Compound	System	Functional	Remark	⁶⁹Ga isotropic hyperfine coupling [MHz]	Ga-69 dipolar hyperfine constant A_dip (A∥ = A_iso + 2A_dip) [MHz]
wurtzite GaN	N on the Ga site, charge +3, spin 1/2, about Cs symmetry, nucleus: Ga with 4 N at 1.92 to 1.95 Å, 1.92 Å from the atom with the most spin, mean of 2 alike	DFT-HSE06	the isotropic part lacks core polarization	-110	-1.01